First-principles data

formula & symmetry & case & functional & remark & formation energy [eV] \\
\hline
trigonal Sn₂SrTe₃ & P3̄m1 & neutral tin-site vacancy (V_{Sn}), supercell size: 24 atoms, reference: pure elements & GGA-PBEsol & - & 1.55 \\
tetragonal In₅RuLa & P4/mmm & neutral interstitial ruthenium (Ruᵢ), supercell size: 28 atoms, reference: pure elements & vdW-DF3-opt2 & doubtful: it includes the strain energy of another functional's geometry & 1.11 \\
Nb3TiC2Sn2 & P3m1 & neutral C vacancy (next to 6 Nb), 32-atom cell, from the pure elements & r2SCAN+SOC & doubtful: it includes the strain energy of another functional's geometry & 2.22 \\
trigonal In₄N₃As & P3m1 & neutral indium-site vacancy (V_{In}) (site 3 of 4), supercell size: 32 atoms, reference: pure elements & r2SCAN+D4 & doubtful & 0.27 \\
monoclinic ZrHfAs₂S₂ & C2 & neutral hafnium-site vacancy (V_{Hf}), supercell size: 30 atoms, reference: pure elements & r2SCAN+D3(BJ)-ATM & doubtful: it includes the strain energy of another functional's geometry & 6.37 \\
monoclinic AlGa₅N₃P₃ & Cm & neutral phosphorus-site vacancy (V_{P}) (site 1 of 3), supercell size: 36 atoms, reference: pure elements & PET-OMat-S (machine-learned potential) & - & 2.25 \\
Sc6As2Te3Se & C2/m & neutral Sc vacancy (next to 1 As, 2 Se and 3 Te), 36-atom cell, from the pure elements & r2SCAN+SOC & doubtful: it includes the strain energy of another functional's geometry & 1.03 \\
orthorhombic Ir₃Cr₂B₅ & Imm2 & neutral antisite iridium on the chromium sublattice (Ir_{Cr}), supercell size: 50 atoms, reference: pure elements & HSE & doubtful: it includes the strain energy of another functional's geometry & -0.85 \\
rhombohedral Hg₂Cd₄SSe₅ & R3 & neutral cadmium-site vacancy (V_{Cd}) (site 1 of 2), supercell size: 24 atoms, reference: pure elements & r²SCAN & - & 3.75 \\
orthorhombic AgYS₂ & Pnma & neutral interstitial yttrium (Yᵢ), supercell size: 32 atoms, reference: pure elements & r²SCAN & - & -0.28 \\
monoclinic Ba₂GeTe₅ & Cm & neutral interstitial tellurium (Teᵢ), supercell size: 32 atoms, reference: pure elements & r²SCAN & doubtful: it includes the strain energy of another functional's geometry & 0.73 \\
HfNi7As2 & I4/mmm & neutral Ni vacancy (4-fold site), 50-atom cell, from the pure elements & r²SCAN & - & 0.01 \\
tetragonal ZnPd₂Mg & I4/mmm & neutral zinc-site vacancy (V_{Zn}), supercell size: 32 atoms, reference: pure elements & r2SCAN+SOC & - & 1.89 \\
triclinic sodium orthotitanate & P1̄ & neutral interstitial oxygen (Oᵢ), supercell size: 36 atoms, reference: pure elements & MACE-MPA-0 (machine-learned potential) & - & 0.04 \\
triclinic WNb₄TiC₄ & P1̄ & neutral niobium-site vacancy (V_{Nb}) (site 2 of 2), supercell size: 30 atoms, reference: pure elements & r2SCAN+SOC & doubtful: it includes the strain energy of another functional's geometry & 4.16 \\
tetragonal IrPtBaGe₂ & I4̄m2 & neutral barium-site vacancy (V_{Ba}), supercell size: 25 atoms, reference: pure elements & r²SCAN & - & 2.59 \\
orthorhombic GaCr₂V₂Se₈ & Imm2 & neutral chromium-site vacancy (v_{Cr}), supercell size: 26 atoms, reference: pure elements & PET-OMat-S (machine-learned potential) & - & 2.10 \\
monoclinic ZnCu₈Mg₃ & Cm & neutral antisite zinc on the copper sublattice (Zn_{Cu}) (site 2 of 6), supercell size: 36 atoms, reference: pure elements & HSE & doubtful: it includes the strain energy of another functional's geometry & -0.11 \\
trigonal Zn₈AgMg₃ & P3m1 & neutral magnesium-site vacancy (V_{Mg}) (next to 4 Mg and 12 Zn), supercell size: 36 atoms, reference: pure elements & GGA-PBEsol & - & 1.20 \\
cubic Al₇Cr & Fm3̄m & neutral antisite aluminum on the chromium sublattice (Al_{Cr}), supercell of 32 atoms, under aluminum-rich conditions & AM05 & doubtful: it includes the strain energy of another functional's geometry & -0.13 \\
monoclinic Sn₅Ag₆ & C2/m & neutral silver-site vacancy (V_{Ag}) (12-fold site), supercell of 33 atoms, under silver-rich conditions & TM & doubtful: it includes the strain energy of another functional's geometry & 0.92 \\
tetragonal PdPt₁₄Ru & P4/mmm & neutral antisite ruthenium on the platinum sublattice (Ru_{Pt}) (site 1 of 5), supercell size: 32 atoms, reference: pure elements & PET-MAD-S 1.6 (machine-learned potential) & - & 0.12 \\
hexagonal SiBi₃O₇ & P6₃ & neutral oxygen-site vacancy (V_{O}) (1-fold site), supercell size: 44 atoms, reference: pure elements & GGA-PBEsol & - & 2.20 \\
rhombohedral GaAg₂Ba₄ & R3̄m & neutral gallium-site vacancy (V_{Ga}), supercell size: 28 atoms, reference: pure elements & r2SCAN+SOC & - & 0.84 \\